Computed values

* amorphous InGaZnO$_{4}$ with a low mass density of 5.24 g cm⁻³, O atom (neighbours Ga at 1.79 Å (which has 4 O), Zn at 2.08 Å (4 O), In at 2.21 Å (6 O), In at 2.28 Å (5 O); 2.61 Å from the defect) at interstitial H (charge -1; as H on metal; nearest metals In at 1.8 Å, Zn at 2.0 Å, Zn at 2.4 Å, Zn at 2.5 Å and In at 3.2 Å): HSE06 ΔSCF on r²SCAN geometries (remark: not checked against measurements; a learned potential made the glass; usually not the lowest form at this charge; without the cell's charged background, about 0.2 eV higher per unit of positive charge) O 1s core-level binding energy shift relative to the O average in the defect-free film -0.24 eV